- Ga3AlPSb3 in R3m: GGA-PBEsol DOS near EF (about ±0.2 eV) 0.045 states/eV per atom
- TlU₂Se₆ in Immm, +2.4% (001) biaxial strain: DFT-LDA DOS near EF (about ±0.2 eV) 1.778 states/eV per atom, spin polarisation of the electronic states near the Fermi level 92.70 %, largest single-site spin moment (m_max) 1.692 μB